First-principles data

compound  system  theory  remark  solute binding energy relative to a substitutional site in bulk Mo, negative if bound [eV]
In-doped Σ19 (116)[1-10] symmetric tilt grain boundary in bcc Mo  substitutional at the most compressed Mo site, one solute per 0.61 nm²  DFT-r2SCAN  this method missed its lab check  -0.23